Simulation summary

the product complex of the gas-phase ligand exchange RuF5 + Al(CH3)2Cl → RuClF4 + Al(CH3)2F, quartet
functional: r2SCAN-D4//ωB97X-D3(BJ)
remark: not checked against measurements
ΔH_298 with respect to the isolated reactants: -194.5 kJ/mol

reactant complex of the gas-phase protolysis Cu(P(CH3)3)(acac) + HCOOH → Cu(P(CH3)3)(HCOO) + Hacac, singlet; Hacac: acetylacetone (enol), acac: acetylacetonate
functional: ωB97M-V//ωB97X-D3(BJ)
remark: not checked against measurements
ΔH_298 with respect to the isolated reactants: -64.7 kJ/mol

intermediate local minimum on the PES of the gas-phase insertion WO2Cl2 + GeH2 → WO2(GeH2Cl)Cl, singlet state, old and new bonds both present
functional: PBE0-D3(BJ)//ωB97X-D3(BJ)
remark: not checked against measurements
ΔH_298 with respect to the isolated reactants: -137.2 kJ/mol

reactant complex of the gas-phase protolysis TaH3Cp2 + HBr → TaH2Cp2Br + H2, 2S+1 = 1
functional: ωB97M-V//ωB97X-D3(BJ)
remark: not checked against measurements
ΔH_298 with respect to the isolated reactants: -28.2 kJ/mol

prereaction complex for gas-phase formation of Pt(OOH)F5 and HF from PtF6 and H2O2 by protonolysis, triplet state
functional: PBE0-D3(BJ)//ωB97X-D3(BJ)
remark: not checked against measurements; strong spin-orbit coupling is left out
ΔH_298 with respect to the isolated reactants: -221.9 kJ/mol

reactant complex of the gas-phase abstraction Ru(MeCp)2 + OH → Ru(cyclo[C(CH2)CHCHCHCH])(MeCp) + H2O, S = 1/2
functional: ωB97M-V//ωB97X-D3(BJ)
remark: not checked against measurements
ΔH_298 with respect to the isolated reactants: -19.7 kJ/mol

product adduct in the gas-phase ligand-exchange reaction of Ga(C2H5)3 with Ga(CH3)3 to give Ga(C2H5)2(CH3) and Ga(C2H5)(CH3)2, 2S+1 = 1
functional: ωB97M-V//ωB97X-D3(BJ)
remark: not checked against measurements
ΔH_298 with respect to the isolated reactants: -36.1 kJ/mol

reactant-side complex (gas-phase ligand exchange, Ta(CH3)3Cl2 + SiCl(CH3)3 → Ta(CH3)2Cl3 + Si(CH3)4), 2S+1 = 1
functional: PBE0-D3(BJ)//ωB97X-D3(BJ)
remark: not checked against measurements
ΔH_298 with respect to the isolated reactants: -13.3 kJ/mol